Compound & System & Functional & Remark & Result \\
\hline
amorphous InGaZnO4 surface at a coverage of 6.9 OH per nm² & Ta atom (in C8H19N2Ta; bonded to 2 N, and to 3 O of the surface) of the adsorbed product of the step O-H* + O-Ta(NtBu)(NEt2)2* → (O)2Ta(NtBu)(NEt2)* + HNEt2 (earlier: Ta(NtBu)(NEt2)3 binds at O-H and loses NEt2 as HNEt2), coverage 0.86 per nm² & r2SCAN+rVV10 & one small patch, and a learned potential made the glass; the surface is metastable, as it has a lower form; the product may have lower forms & minimum Ta–N bond length 1.78 Å; longest Ta–N bond 1.99 Å; smallest r(Ta–O) to a substrate atom 1.95 Å; maximum Ta–O bond distance to the substrate 2.50 Å; height above the topmost non-hydrogen atom of the adsorbate-free surface 1.1 Å \\
bare, unpassivated (110) GaAs & Ta atom (bonded to 5 N, and to As of the surface) of intact adsorbed Ta(NMe2)5, coverage 0.74 per nm² & r2SCAN+rVV10 & - & minimum Ta–N bond length 1.99 Å; longest Ta–N bond 2.38 Å; distance from adsorbate Ta to the bonded surface As atom 2.99 Å; height above the topmost non-hydrogen atom of the adsorbate-free surface 2.8 Å \\
structurally distorted (100)-oriented cubic TaN with a bare surface & surface Ta atom (bonded to 5 N, and to C of the adsorbate; 0.4 Å below the adsorbate-free surface's top heavy atom; one of 2 alike) beside reacted CF3 (split into CF2 (on Ta) and F (on Ta)), coverage 0.65 per nm² & r2SCAN+rVV10 & the thin slab distorts; the surface is metastable, as it has a lower form; other products may be lower & minimum Ta–N bond length 2.21 Å; longest Ta–N bond 2.44 Å; tantalum–carbon bond distance to the adsorbate 2.25 Å \\